When antimony replacing tellurium in alpha-As2Te3 (on the 4i site with 3 As neighbours at a mean 2.82 Å, with the pure elements as reservoirs) is calculated with r²SCAN+rVV10 with HSE06 band edges (remark: not checked against measurements), the formation energy with the Fermi level at midgap is 0.47 eV and the favoured charge state with the Fermi energy at the middle of the band gap is -1 e.

When barium replacing magnesium in MgAl2O4 spinel (with the pure elements as reservoirs) is calculated with rev-vdW-DF2 with HSE06 band edges (remark: not converged with the cell's size; not checked against measurements), the formation energy with the Fermi level at midgap is 4.11 eV and the favoured charge state with the Fermi energy at the middle of the band gap is 0.00 e.

When tungsten at an interstitial site in B4C (space group Cm) (in the growth that favours it most, with chemical potentials relative to the elements of -0.78 eV for W) is calculated with r²SCAN with HSE06 band edges (remark: a lower state may be missing; not checked against measurements), the formation energy with the Fermi level at midgap is 8.73 eV.

When interstitial Cu in zinc-blende GaSb (space group F-43m) (with the pure elements as reservoirs) is calculated with rev-vdW-DF2 with HSE06 band edges (remark: an unsure finite-size correction; a lower state may be missing; not checked against measurements), the formation energy with the Fermi level at midgap is 1.46 eV and the favoured charge state with the Fermi energy at the middle of the band gap is 1 e.

We ran r²SCAN+rVV10 with HSE06 band edges on molybdenum at an interstitial site in zinc-blende ZnTe (in the growth that favours it most, with chemical potentials relative to the elements of 0 eV for Mo) (remark: a lower state may be missing; not checked against measurements) and found that its formation energy with the Fermi level at midgap is 3.95 eV.

We ran HSE06 on silver at an interstitial site in ZnInGaO4 (space group R3m) (with the pure elements as reservoirs) (remark: a lower state may be missing; not checked against measurements) and found that its formation energy with the Fermi level at midgap is 2.98 eV, its favoured charge state with the Fermi energy at the middle of the band gap is 1 e, its energy of formation for net charge +3 with the electron chemical potential at the VBM is 0.71 eV, its energy of formation for net charge +2 with the electron chemical potential at the VBM is 0.83 eV and its energy of formation for net charge +1 with the electron chemical potential at the VBM is 1.46 eV.

We ran r²SCAN with HSE06 band edges on arsenic replacing gallium in α-GaN (with the pure elements as reservoirs) (remark: not checked against measurements) and found that its formation energy with the Fermi level at midgap is 2.42 eV and its favoured charge state with the Fermi energy at the middle of the band gap is 2 e.

When copper replacing zirconium in ordered Hf0.5Zr0.5O2 (space group P21) (an ordered alloy, with the pure elements as reservoirs) is calculated with rev-vdW-DF2 with HSE06 band edges (remark: not checked against measurements), the formation energy with the Fermi level at midgap is 8.98 eV and the favoured charge state with the Fermi energy at the middle of the band gap is -2 e.

We ran HSE06 on carbon at an interstitial site in sphalerite ZnSe (with the pure elements as reservoirs) (remark: a lower state may be missing; not checked against measurements) and found that its formation energy with the Fermi level at midgap is 5.83 eV, its favoured charge state with the Fermi energy at the middle of the band gap is 0.00 e, its energy of formation for net charge +3 with the electron chemical potential at the VBM is 4.38 eV, its energy of formation for net charge +2 with the electron chemical potential at the VBM is 4.39 eV, its energy of formation for net charge +1 with the electron chemical potential at the VBM is 4.85 eV and its energy of formation for net charge 0 with the electron chemical potential at the VBM is 5.83 eV.

When oxygen replacing phosphorus in zinc-blende InP (with the pure elements as reservoirs) is calculated with HSE06 (remark: not checked against measurements), the formation energy with the Fermi level at midgap is -0.49 eV, the favoured charge state with the Fermi energy at the middle of the band gap is 1 e, the energy of formation for net charge +1 with the electron chemical potential at the VBM is -1.20 eV and the energy of formation for net charge -1 with the electron chemical potential at the VBM is 1.11 eV.

We ran HSE06 on antimony replacing titanium in macedonite (PbTiO3) (with the pure elements as reservoirs) (remark: a hybrid suits this metal reservoir poorly; not checked against measurements) and found that its formation energy with the Fermi level at midgap is 6.11 eV, its favoured charge state with the Fermi energy at the middle of the band gap is 1 e, its energy of formation for net charge +1 with the electron chemical potential at the VBM is 4.54 eV and its energy of formation for net charge -1 with the electron chemical potential at the VBM is 9.26 eV.

We ran rev-vdW-DF2 with HSE06 band edges on carbon replacing oxygen in B-Nb2O5 (on the 8f site with 2 Nb neighbours at a mean 1.94 Å, with the pure elements as reservoirs) (remark: a lower state may be missing; an unsure finite-size correction; not checked against measurements) and found that its formation energy with the Fermi level at midgap is 1.30 eV and its favoured charge state with the Fermi energy at the middle of the band gap is 6 e.

We ran HSE06 on titanium at an interstitial site in wurtzite InN (space group P63mc) (with the pure elements as reservoirs) (remark: an unsure finite-size correction; a lower state may be missing; a hybrid suits this metal reservoir poorly; not checked against measurements) and found that its formation energy with the Fermi level at midgap is -2.33 eV, its favoured charge state with the Fermi energy at the middle of the band gap is 4 e and its energy of formation for net charge +4 with the electron chemical potential at the VBM is -3.68 eV.

When rhodium replacing tantalum in B-Ta2O5 (space group C2/c) (with the pure elements as reservoirs) is calculated with r²SCAN with HSE06 band edges (remark: not checked against measurements), the formation energy with the Fermi level at midgap is 8.77 eV and the favoured charge state with the Fermi energy at the middle of the band gap is -2 e.

When Ru on La's site in hexagonal La2O3 (space group P-3m1) (with the pure elements as reservoirs) is calculated with HSE06 (remark: a hybrid suits this metal reservoir poorly; not checked against measurements), the formation energy with the Fermi level at midgap is 7.45 eV, the favoured charge state with the Fermi energy at the middle of the band gap is 0.00 e, the energy of formation for net charge +3 with the electron chemical potential at the VBM is 2.55 eV, the energy of formation for net charge +2 with the electron chemical potential at the VBM is 3.36 eV, the energy of formation for net charge 0 with the electron chemical potential at the VBM is 7.45 eV and the energy of formation for net charge -1 with the electron chemical potential at the VBM is 10.52 eV.

When bismuth replacing silicon in 3C-SiC (with the pure elements as reservoirs) is calculated with r²SCAN with HSE06 band edges (remark: not converged with the cell's size; not checked against measurements), the formation energy with the Fermi level at midgap is 5.03 eV and the favoured charge state with the Fermi energy at the middle of the band gap is 1 e.

When In on Li's site in ferroelectric LiNbO3 (space group R3c) (with the pure elements as reservoirs) is calculated with HSE06 (remark: not checked against measurements), the formation energy with the Fermi level at midgap is 0.63 eV, the favoured charge state with the Fermi energy at the middle of the band gap is 2 e, the energy of formation for net charge +2 with the electron chemical potential at the VBM is -4.60 eV and the energy of formation for net charge +1 with the electron chemical potential at the VBM is -0.08 eV.

We ran r²SCAN with HSE06 band edges on Cd on Hf's site in monoclinic HfO2 (space group P21/c) (with the pure elements as reservoirs) (remark: not checked against measurements) and found that its formation energy with the Fermi level at midgap is 8.02 eV and its favoured charge state with the Fermi energy at the middle of the band gap is -2 e.

We ran HSE06 on fluorine at an interstitial site in diamond (C) (with the pure elements as reservoirs) (remark: a lower state may be missing; not checked against measurements) and found that its formation energy with the Fermi level at midgap is 10.64 eV, its favoured charge state with the Fermi energy at the middle of the band gap is 1 e, its energy of formation for net charge +1 with the electron chemical potential at the VBM is 7.99 eV and its energy of formation for net charge 0 with the electron chemical potential at the VBM is 11.45 eV.

When fluorine at an interstitial site in CuAu-I Ga0.5Al0.5As (an ordered alloy, with the pure elements as reservoirs) is calculated with HSE06 (remark: a lower state may be missing; not checked against measurements), the formation energy with the Fermi level at midgap is -2.76 eV, the favoured charge state with the Fermi energy at the middle of the band gap is -1 e, the energy of formation for net charge +1 with the electron chemical potential at the VBM is -2.25 eV and the energy of formation for net charge -1 with the electron chemical potential at the VBM is -1.83 eV.

When arsenic replacing scandium in cubic Sc2O3 (on the 8a site with 6 O neighbours at a mean 2.12 Å, with the pure elements as reservoirs) is calculated with HSE06 (remark: a hybrid suits this metal reservoir poorly; not checked against measurements), the formation energy with the Fermi level at midgap is 7.47 eV, the favoured charge state with the Fermi energy at the middle of the band gap is 2 e, the energy of formation for net charge +2 with the electron chemical potential at the VBM is 1.75 eV and the energy of formation for net charge 0 with the electron chemical potential at the VBM is 7.77 eV.

We ran rev-vdW-DF2 with HSE06 band edges on chromium at an interstitial site in ordered GeSe0.75S0.25 (space group P-1) (an ordered alloy, with the pure elements as reservoirs) (remark: a lower state may be missing; not checked against measurements) and found that its formation energy with the Fermi level at midgap is 1.40 eV and its favoured charge state with the Fermi energy at the middle of the band gap is 1 e.

We ran r²SCAN with HSE06 band edges on sodium at an interstitial site in inverse spinel Zn2SnO4 (space group P4122) (with the pure elements as reservoirs) (remark: a lower state may be missing; not checked against measurements) and found that its formation energy with the Fermi level at midgap is -0.92 eV and its favoured charge state with the Fermi energy at the middle of the band gap is 1 e.

We ran rev-vdW-DF2 with HSE06 band edges on sulfur replacing arsenic in zinc-blende InAs (with the pure elements as reservoirs) (remark: not checked against measurements) and found that its formation energy with the Fermi level at midgap is -0.94 eV and its favoured charge state with the Fermi energy at the middle of the band gap is 1 e.

We ran r²SCAN with HSE06 band edges on Ba on Sc's site in ScAl7N8 (space group Cm) (an ordered alloy, with the pure elements as reservoirs) (remark: not converged with the cell's size; not checked against measurements) and found that its formation energy with the Fermi level at midgap is 7.23 eV and its favoured charge state with the Fermi energy at the middle of the band gap is -1 e.

When magnesium at an interstitial site in ordered In0.75Al0.25As (space group P-43m) (an ordered alloy, with the pure elements as reservoirs) is calculated with HSE06 (remark: a lower state may be missing; not checked against measurements), the formation energy with the Fermi level at midgap is 0.03 eV, the favoured charge state with the Fermi energy at the middle of the band gap is 2 e and the energy of formation for net charge +2 with the electron chemical potential at the VBM is -1.01 eV.

We ran r²SCAN with HSE06 band edges on niobium replacing indium in ordered In0.125Al0.875N (space group Cm) (an ordered alloy, with the pure elements as reservoirs) (remark: not checked against measurements) and found that its formation energy with the Fermi level at midgap is -1.61 eV and its favoured charge state with the Fermi energy at the middle of the band gap is 2 e.

When lanthanum replacing boron in c-BN (with the pure elements as reservoirs) is calculated with HSE06 (remark: not converged with the cell's size; a hybrid suits this metal reservoir poorly; not checked against measurements), the formation energy with the Fermi level at midgap is 13.89 eV, the favoured charge state with the Fermi energy at the middle of the band gap is 0.00 e, the energy of formation for net charge +2 with the electron chemical potential at the VBM is 12.87 eV, the energy of formation for net charge +1 with the electron chemical potential at the VBM is 13.07 eV and the energy of formation for net charge 0 with the electron chemical potential at the VBM is 13.89 eV.

We ran r²SCAN with HSE06 band edges on Ru on Al's site in zinc-blende AlAs (space group F-43m) (with the pure elements as reservoirs) (remark: not checked against measurements) and found that its formation energy with the Fermi level at midgap is 2.96 eV and its favoured charge state with the Fermi energy at the middle of the band gap is 0.00 e.

We ran rev-vdW-DF2 with HSE06 band edges on Cr on Sn's site in α-SnO (space group P4/nmm) (with the pure elements as reservoirs) (remark: an unsure finite-size correction; not checked against measurements) and found that its formation energy with the Fermi level at midgap is 0.25 eV and its favoured charge state with the Fermi energy at the middle of the band gap is 0.00 e.

When phosphorus replacing nitrogen in 2H-AlN (with the pure elements as reservoirs) is calculated with r²SCAN with HSE06 band edges (remark: not checked against measurements), the formation energy with the Fermi level at midgap is 4.54 eV and the favoured charge state with the Fermi energy at the middle of the band gap is 0.00 e.

When In on B's site in zinc-blende BP (space group F-43m) (with the pure elements as reservoirs) is calculated with rev-vdW-DF2 with HSE06 band edges (remark: not converged with the cell's size; not checked against measurements), the formation energy with the Fermi level at midgap is 4.67 eV and the favoured charge state with the Fermi energy at the middle of the band gap is 0.00 e.